First-principles data

When near-interfacial V_O defect with one H atom added, a-HfO2 on a-In2O3 (at a depth of 6.5 Å in amorphous In2O3 from interface 1) is calculated with HSE06 hybrid DFT (remark: one site in one model; one charge is only metastable; the glass itself may hold the carrier; the passivant doesn't stay bonded at the defect; a nearby site is lower; a lower state of another sort isn't counted; its depth differs with its charge; this method missed its lab check), the +3/+1 CTL referenced to the VBM of amorphous In2O3 is 2.76 eV.